crystal & symmetry & system & theory & remark & energy relative to the fcc structure [meV/atom] \\
\hline
hcp Ag & P63/mmc & started as hcp & EAM (force field) & - & 0.33 \\
Ca & Im-3m & - & DFT (PBE) & doubtful: it includes the strain energy of another functional's geometry & 16.83 \\
bcc metallic lead & - & - & DFT (PBE) & doubtful: it includes the strain energy of another functional's geometry & 50.60 \\